Calculated properties

| Compound | Case | Method | Remark | Energy of the crystal that it was cut from relative to the bulk monoclinic (P21/c) phase [meV per cation] |
|---|---|---|---|---|
| a free-standing (001) film of 6 cation layers cut from tetragonal (P42/nmc) HfO2 | indexed on a 3.6 × 3.6 × 5.2 Å cell, with 2 × (O replaced by 2 F) on each face per 25 Å² cell | r2SCAN on r2SCAN+rVV10 geometries | not checked against measurements | 147.5 |
| substrate-free ZrO2 film 6 cation layers thick, cut parallel to the (110) plane of the tetragonal P42/nmc crystal | hkl for a 3.6 × 3.6 × 5.2 Å cell, surface substitution of 1 × (2 N for 3 O) per 26 Å² cell per side | r2SCAN+rVV10 | not checked against measurements | 60.9 |